At the rSCAN level, K2MnF5 in P4/mmm (remark: not the ground state) shows a magnetic moment of 0.50 Bohr magnetons per atom.
At the PBEsol level, Co<sub>3</sub>IrMo<sub>4</sub>Rh<sub>8</sub> in Cm, monoclinic shows a magnetic moment of 0.12 Bohr magnetons per atom.
According to HSE06, Co<sub>6</sub>MnPd<sub>5</sub> in Cmmm, orthorhombic has a magnetic moment of 1.51 Bohr magnetons per atom.
According to r2SCAN+rVV10, Cr<sub>2</sub>PdTe<sub>6</sub> in P-31m, trigonal (-0.5% [11-20] uniaxial strain) has a magnetic moment of 0.60 Bohr magnetons per atom.
According to TM, Fe<sub>3</sub>GeO<sub>4</sub> in I-42m, tetragonal (with the lattice vectors of Cu<sub>3</sub>GeO<sub>4</sub>) has a magnetic moment of 1.30 Bohr magnetons per atom.
At the HSE06 level, Cu<sub>2</sub>P<sub>2</sub>U in P-3m1, trigonal (ε<sub>biax</sub> = +2.25% in the (10-10) plane, all other strains zero) shows a magnetic moment of 0.40 Bohr magnetons per atom.
According to r2SCAN, CoMn<sub>2</sub>Pt<sub>5</sub> in P3m1, trigonal has a magnetic moment of 1.37 Bohr magnetons per atom.
According to r2SCAN, LaNaO<sub>6</sub>Ru<sub>2</sub> in P4/mmm, tetragonal has a magnetic moment of 0.40 Bohr magnetons per atom.
At the r2SCAN level, BaNiTe2O8 in R-3 (↑↑↓ spin order) shows a magnetic moment of 0.06 Bohr magnetons per atom.
According to HSE06, KO<sub>6</sub>RbU<sub>2</sub> in Fm-3m, cubic has a magnetic moment of 0.20 Bohr magnetons per atom.
According to PBEsol, Co<sub>3</sub>Cr<sub>2</sub>Sn<sub>2</sub> in R3m, rhombohedral (ε<sub>biax</sub> = -1% in the (0001) plane) has a magnetic moment of 0.72 Bohr magnetons per atom.
At the MS0 level, SSeV in Cm, monoclinic (AFM stacking of FM (010) layers) shows a magnetic moment of 0.00 Bohr magnetons per atom.
At the HSE12 level, Mn<sub>3</sub>PdSn<sub>4</sub>Y<sub>2</sub> in P-4m2, tetragonal (with the lattice vectors of Y<sub>2</sub>PdMn<sub>3</sub>Ga<sub>4</sub>) shows a magnetic moment of 1.29 Bohr magnetons per atom.
According to r2SCAN+SOC, C<sub>6</sub>H<sub>6</sub>Cl<sub>6</sub>FeO<sub>9</sub>Ru<sub>2</sub> in P-1, triclinic has a magnetic moment of 0.13 Bohr magnetons per atom.
At the SCAN level, RuTi<sub>3</sub> in Fm-3m, cubic (P = 5 GPa) shows a magnetic moment of 0.72 Bohr magnetons per atom.
According to PBEsol, FeCo3 in P4/mmm has a magnetic moment of 1.95 Bohr magnetons per atom.